Simulation summary

OH-terminated α-cristobalite SiO2(101) with 4.9 OH nm⁻² as single silanols, reaction O-H* + O-Sn(NMe2)3* → (O)2Sn(NMe2)2* + HNMe2 (later ligand exchange; following O-H* + Sn(NMe2)4 → O-Sn(NMe2)3* + HNMe2; the grafted Sn is bonded to one O of the surface), computational cell spanning 1.63 nm^2 by r2SCAN+rVV10 (remark: this method missed its lab check on barriers; a higher saddle may lie on the way; the saddle covers only a later part of the step; the saddle covers only part of the step) -> reverse barrier (from the adsorbed products) 0.37 eV
silicon (100)-(2×1) with a single chlorine on each dimer atom, etch step (*Ge)2(*SiCl)SiCl + Cl(g) → (*Ge)(*SiCl)SiCl2 + *Ge• (Cl• breaking the Si-Ge back bond, from the Si side; Ge in place of two of the site's Si neighbours), in-plane supercell area: 1.18 nm2 by r2SCAN+rVV10 (remark: this method missed its lab check on barriers; its electronic state is in doubt; semilocal DFT tends to lower or remove radicals' barriers; the saddle covers only part of the step; the saddle may be that of another motion) -> reverse barrier 1.31 eV